r2SCAN gives Hf2CBi [P6_3/mmc] an energy above competing phases of 28 meV/atom and a states at Fermi level of 0.41 per eV per atom.

r2SCAN gives InMo6S8 [R-3] a formation energy of -0.77 eV per atom.

r2SCAN predicts that NbVB2 [Amm2] has a phonon-limited resistivity at 300 K along the best direction in r2SCAN of 10.65 μΩ cm, a ratio of the highest to the lowest resistivity by direction in r2SCAN of 1.49, a phonon-limited resistivity at 77 K by Ziman's formula in r2SCAN of 0.62 μΩ cm, a rise of the phonon-limited resistivity with temperature at 300 K of 0.47 % per K, a Drude lifetime of the electrons at 300 K in r2SCAN of 23.1 fs and a plasma energy in r2SCAN of 4.17 eV.

r2SCAN predicts that Ba2SrTaO5(OH) [P1] has a volume of 15.2 Å³ per atom.